Computed values

Q: What does HSE06 give for K4Na4SOSe2 in I4mm?
A: The Γ-point frequency of the computational cell's topmost phonon branch is 283.9 cm⁻¹.

Task: estimate the GGA-PBEsol result for the strontium calcium telluride Sr3CaTe4 in Cmmm.
Answer: Γ-point frequency of the computational cell's topmost phonon branch 177.8 cm⁻¹

Q: What does HSE06 give for CdAlGeN3 in P2_1?
A: The Γ-point frequency of the computational cell's topmost phonon branch is 828.2 cm⁻¹.

Task: estimate the r²SCAN+D3(BJ) result for RbScGeBr6 in P312.
Answer: Γ-point frequency of the computational cell's topmost phonon branch 254.4 cm⁻¹

Q: What does r²SCAN give for RbAsH in P-1?
A: The Γ-point frequency of the computational cell's topmost phonon branch is 2030 cm⁻¹.

Task: estimate the HSE06 result for the rubidium manganese iodide Rb2MnI4 in I4/mmm ((001) in-plane biaxial strain of -2.25%).
Answer: Γ-point frequency of the computational cell's topmost phonon branch 163.9 cm⁻¹, max. atomic spin moment ms 4.640 μ_B, strain energy per atom 3.566 meV/atom and average in-plane normal stress (+ tensile, − compressive) -0.606 GPa

Task: estimate the SevenNet-0 (machine-learned potential) result for TaNbPd2 intermetallic in P4/mmm.
Answer: Γ-point frequency of the computational cell's topmost phonon branch 180.3 cm⁻¹ and alloy formation enthalpy from the P4/mmm parent compounds NbPd and TaPd -7.417 meV/atom

Q: What does HSE06 give for Sc4AlIn3O12 in P-1?
A: The Γ-point frequency of the computational cell's topmost phonon branch is 686.1 cm⁻¹.

Q: What does HSE06 give for RbKPdBr3Cl in Pm?
A: The Γ-point frequency of the computational cell's topmost phonon branch is 299.0 cm⁻¹ and the alloy formation enthalpy from the Pmmm parent compounds RbKPdBr4 and RbKPdCl4 is 1.220 meV/atom.

Task: estimate the HSE06 result for AgAlSeTe in Cc.
Answer: Γ-point frequency of the computational cell's topmost phonon branch 352.5 cm⁻¹

Task: estimate the r²SCAN result for W2AlInO8 in Cm.
Answer: Γ-point frequency of the computational cell's topmost phonon branch 865.0 cm⁻¹ and alloy formation enthalpy from the C2/m parent compounds WAlO4 and WInO4 18.27 meV/atom

Task: estimate the r²SCAN result for Rb2TlI3 in Immm.
Answer: Γ-point frequency of the computational cell's topmost phonon branch 87.65 cm⁻¹

Q: What does HSE06 give for Cs2GeF4Br2 in I4/mmm?
A: The Γ-point frequency of the computational cell's topmost phonon branch is 585.1 cm⁻¹.

Task: estimate the SevenNet-0 (machine-learned potential) result for Pd2CuSn in Fmmm.
Answer: Γ-point frequency of the computational cell's topmost phonon branch 176.8 cm⁻¹

Q: What does HSE06 give for BaSrTiTe2Se2 in P2_1?
A: The Γ-point frequency of the computational cell's topmost phonon branch is 371.9 cm⁻¹.

Task: estimate the GFN1-xTB (tight binding) result for Sn2SiGe5 in Cm.
Answer: Γ-point frequency of the computational cell's topmost phonon branch 343.3 cm⁻¹ and alloy formation enthalpy from the Cm parent compounds SnSi3 and SnGe3 -42.20 meV/atom

Task: estimate the GGA-PBEsol result for Zn2SnGe2O8 in C2/m.
Answer: Γ-point frequency of the computational cell's topmost phonon branch 705.0 cm⁻¹

Task: estimate the MACE-MPA-0 (machine-learned potential) result for CaMgTl2Br5Cl in P1.
Answer: Γ-point frequency of the computational cell's topmost phonon branch 238.3 cm⁻¹ and alloy formation enthalpy from the R-3 parent compounds CaMgTl2Cl6 and CaMgTl2Br6 -0.638 meV/atom

Q: What does HSE06 give for Mg2Sb2S4BrCl in Cm?
A: The Γ-point frequency of the computational cell's topmost phonon branch is 353.5 cm⁻¹ and the alloy formation enthalpy from the C2/m parent compounds MgSbS2Br and MgSbS2Cl is -1.181 meV/atom.

Q: What does r²SCAN give for La2C2N4ClF in Pm?
A: The Γ-point frequency of the computational cell's topmost phonon branch is 2081 cm⁻¹.

Q: What does GGA-PBEsol give for Si3GeO8 in P1?
A: The Γ-point frequency of the computational cell's topmost phonon branch is 1143 cm⁻¹ and the alloy formation enthalpy from the Ama2 parent compounds GeO2 and SiO2 is 7.107 meV/atom.

Q: What does GGA-PBEsol give for BaSiCl4F2 in I4/mmm?
A: The Γ-point frequency of the computational cell's topmost phonon branch is 743.6 cm⁻¹.

Task: estimate the SOGGA11 result for the zinc cadmium telluride ZnCd3Te4 in Amm2.
Answer: Γ-point frequency of the computational cell's topmost phonon branch 177.7 cm⁻¹ and alloy formation enthalpy from the P42/mnm parent compounds ZnTe and CdTe 10.69 meV/atom

Task: estimate the r²SCAN+rVV10 result for TiWSTe3 in Cm.
Answer: Γ-point frequency of the computational cell's topmost phonon branch 361.4 cm⁻¹